DFT results

We ran evGW@r²SCAN on CsRbNa2Cd2O4 (space group C2) and found that its theoretical band gap E_g is 3.33 eV. We ran HISS on a (010) thin film of Zr2PtGe (about 8 Å thick (on the ordered crystal's own axes), with Ag for the outermost Pt) and found that its theoretical band gap E_g is 0.00 eV. We ran r²SCAN+D3(BJ) on Ir3Zn(1 0 0) surface (space group I4/mmm) (7.6 Å film) and found that its theoretical band gap E_g is 0.00 eV. When HfSn2S5Se (space group Cm) is calculated with HSE06+D3, the theoretical band gap E_g is 1.56 eV. We ran GW (G0W0 from r²SCAN) on an isolated sheet of WMoSe2Te2 (space group Cm) (2 layers) and found that its theoretical band gap E_g is 1.65 eV. When CrAsTe(1 0 0) surface (space group Pca21) (12.6 Å film) is calculated with DFT (LDA) (remark: doubtful: the gap is so narrow that the bands may be crossed or inverted), the theoretical band gap E_g is 0.11 eV. When Pd2NiAu(11-20) surface (space group R-3m) (8.3 Å film) is calculated with hybrid DFT (HSE06), the theoretical band gap E_g is 0.00 eV. We ran r²SCAN+D3(BJ) on La3Ir(1 0 0) surface (space group Pnma) (7.3 Å film) and found that its theoretical band gap E_g is 0.00 eV. When Mg5ZnGe3O12 (space group P1) is calculated with hybrid DFT (HSE06), the theoretical band gap E_g is 5.04 eV. When the (010) surface of Cu2SiSe3 (space group Cc) (5.8 Å film) is calculated with hybrid DFT (HSE06), the theoretical band gap E_g is 0.46 eV. When Hf2N(10-10) surface (space group P-3m1) (8.3 Å film) is calculated with hybrid DFT (HSE06), the theoretical band gap E_g is 0.00 eV. When RbMgBi(1 0 0) surface (space group P4/nmm) (12.4 Å film) is calculated with hybrid DFT (HSE06), the theoretical band gap E_g is 0.78 eV. When Ir2Pt (space group P-3m1) is calculated with DFT (r2SCAN), the theoretical band gap E_g is 0.00 eV. We ran WC on MgCdZn4O6 (space group C2/m) and found that its theoretical band gap E_g is 0.97 eV. We ran hybrid DFT (HSE06) on CaO2(0 0 1) surface (space group Immm) (13.7 Å film) and found that its theoretical band gap E_g is 4.06 eV. We ran HSEsol on HfNb5C4(1 0 0) surface (space group C2/m) (13.2 Å film) and found that its theoretical band gap E_g is 0.00 eV.